Calculated properties

Formula, Space group, Theory, Remark, Result
Sc2AlIn3Se6, Cm, HSE06, "doubtful: the cells may differ in a second way, such as a distortion that only some of them made, so their differences needn't come from the stated change", directional harmonic mean hole mass ⟨1/mh*⟩⁻¹ 0.418 m₀; mixing energy relative to ScInSe2 and AlInSe2 in the R3m structure 14.49 meV atom⁻¹
Rb2PbBrI3, Immm, r2SCAN+SOC, -, directional harmonic mean hole mass ⟨1/mh*⟩⁻¹ 0.271 m₀
K2Cs2SSe, P4mm, LDA, doubtful, directional harmonic mean hole mass ⟨1/mh*⟩⁻¹ 1.684 m₀
BaO3, Aea2, r2SCAN, -, directional harmonic mean hole mass ⟨1/mh*⟩⁻¹ 2.426 m₀
ZnIn3BiTe4, P1, PBEsol, -, directional harmonic mean hole mass ⟨1/mh*⟩⁻¹ 0.253 m₀
NaHTe, C2, WC, doubtful, directional harmonic mean hole mass ⟨1/mh*⟩⁻¹ 1.101 m₀
Sc2CS, I-42d, LDA, -, directional harmonic mean hole mass ⟨1/mh*⟩⁻¹ 0.382 m₀
RbKO2, C2/c, PBEsol, doubtful, directional harmonic mean hole mass ⟨1/mh*⟩⁻¹ 4.306 m₀
MoGaOCl4, C2, rVV10, -, directional harmonic mean hole mass ⟨1/mh*⟩⁻¹ 1.137 m₀; largest on-site spin moment 0.455 Bohr magnetons
Rb2As2Cl3F5, P1, PBEsol, doubtful, directional harmonic mean hole mass ⟨1/mh*⟩⁻¹ 5.956 m₀
PoAlGaSe4, I-4, PBEsol, -, directional harmonic mean hole mass ⟨1/mh*⟩⁻¹ 0.684 m₀; polycrystalline shear modulus in the Voigt-Reuss-Hill approximation 20.47 GPa; Young's modulus (Voigt–Reuss–Hill average) 47.02 GPa; elastic stiffness constant C11 48.76 GPa; elastic stiffness constant C12 -4.81 GPa
MgHfIrIn, F-43m, r2SCAN, -, directional harmonic mean hole mass ⟨1/mh*⟩⁻¹ 0.540 m₀
Na2InGaTe4, I-4, AK13, -, directional harmonic mean hole mass ⟨1/mh*⟩⁻¹ 0.858 m₀
Tl2ZrCl4I2, C2/m, PBEsol, -, directional harmonic mean hole mass ⟨1/mh*⟩⁻¹ 0.640 m₀; polycrystalline shear modulus in the Voigt-Reuss-Hill approximation 4.85 GPa; Young's modulus (Voigt–Reuss–Hill average) 12.92 GPa; max. Γ phonon freq. (computed cell) 307.0 cm⁻¹; Poisson's ratio (Voigt–Reuss–Hill average) 0.331; aggregate compressional wave velocity VP 1.917 km s⁻¹
YScO4, Cm, SOGGA, -, directional harmonic mean hole mass ⟨1/mh*⟩⁻¹ 1.874 m₀
ZrAuGa, F-43m, LMBJ, -, directional harmonic mean hole mass ⟨1/mh*⟩⁻¹ 0.294 m₀